amorphous In-Ga-Zn-O (In:Ga:Zn = 1:4:1), O atom (bonded to 1 In and 2 Ga; 3.04 Å from the defect) at interstitial H (charge -1; as a hydroxyl; nearest metals Ga at 2.4 Å, Zn at 2.6 Å, In at 2.8 Å, In at 2.9 Å and Ga at 3.2 Å) by HSE06 on r2SCAN geometries (remark: such values missed their lab check; a learned potential made the glass; metals trap two of the electrons, and in HSE06 such forms are almost never as stable as charge +1) → quadrupole coupling C_Q of ¹⁷O 5.91 MHz
amorphous In-Ga-Zn-O (In:Ga:Zn = 1:2:1), O atom (neighbours Ga at 1.88 Å (which has 4 O), Ga at 1.93 Å (4 O), In at 2.11 Å (6 O), In at 2.51 Å (6 O); 2.37 Å from the defect) at an O vacancy holding one H (charge -1; as H on metal; the missing O was bonded to 1 In and 2 Ga; nearest metals In at 1.6 Å, Ga at 1.7 Å, Ga at 2.0 Å, Zn at 3.4 Å and In at 3.8 Å) by HSE06 on r2SCAN geometries (remark: such values missed their lab check; a learned potential made the glass; metals trap two of the electrons, and in HSE06 such forms are almost never as stable as charge +1) → quadrupole coupling C_Q of ¹⁷O 3.43 MHz, field-gradient asymmetry η 0.30
amorphous Ga-Zn-O with Ga:Zn = 1:5, O atom (bonded to 1 Ga and 2 Zn; 2.72 Å from the defect) at an O vacancy (charge +2; the missing O was bonded to 1 Ga and 2 Zn; nearest metals Zn at 2.0 Å, Ga at 2.0 Å, Zn at 2.5 Å, Zn at 3.2 Å and Ga at 3.2 Å) by r²SCAN (remark: such values missed their lab check; a learned potential made the glass) → quadrupole coupling C_Q of ¹⁷O 4.36 MHz, field-gradient asymmetry η 0.84
amorphous In-Zn oxide (In:Zn = 1:1), O atom (bonded to 2 In and 2 Zn; 3.39 Å from the defect) at an O vacancy (charge 0; the missing O was bonded to 3 In; nearest metals In at 1.8 Å, In at 1.9 Å, In at 2.7 Å, Zn at 3.0 Å and Zn at 3.3 Å) by HSE06 on r2SCAN geometries (remark: such values missed their lab check; a learned potential made the glass) → quadrupole coupling C_Q of ¹⁷O -2.91 MHz